DFT results

Calculations on BaBi2S4 (R-3m) with HSE06 with spin-orbit coupling yield an E_g,dir − E_g (HSE06+SOC) of 0.00 eV and a HSE06 band gap reduction due to spin-orbit coupling of 0.63 eV. With HSE06 with spin-orbit coupling, we obtain for CsTlSn2O3 (P213) an E_g,dir − E_g (HSE06+SOC) of 0.14 eV and a HSE06 band gap reduction due to spin-orbit coupling of 0.10 eV. Calculations on tetragonal InLi3Sb2 (No. 122) with HSE06 with spin-orbit coupling yield an E_g,dir − E_g (HSE06+SOC) of 0.13 eV and a HSE06 band gap reduction due to spin-orbit coupling of 0.22 eV. Calculations on triclinic Sn2HfY2Pb6Te13 (No. 2) with HSE06 with spin-orbit coupling yield an E_g,dir − E_g (HSE06+SOC) of 0.12 eV and a HSE06 band gap reduction due to spin-orbit coupling of 0.45 eV. With HSE06 with spin-orbit coupling, we obtain for orthorhombic LaInO3 (Pnma) an E_g,dir − E_g (HSE06+SOC) of 0.13 eV and a HSE06 band gap reduction due to spin-orbit coupling of 0.00 eV. Calculations on tetragonal Ba3Si4Te (No. 140) with HSE06 with spin-orbit coupling yield an E_g,dir − E_g (HSE06+SOC) of 0.00 eV and a HSE06 band gap reduction due to spin-orbit coupling of 0.00 eV. With HSE06 with spin-orbit coupling, we obtain for tetragonal Al2GaCuAs2S2 (No. 115) an E_g,dir − E_g (HSE06+SOC) of 0.00 eV and a HSE06 band gap reduction due to spin-orbit coupling of 0.05 eV. With HSE06 with spin-orbit coupling, we obtain for trigonal Pd3K4S2 (No. 164) an E_g,dir − E_g (HSE06+SOC) of 0.00 eV and a HSE06 band gap reduction due to spin-orbit coupling of 0.00 eV.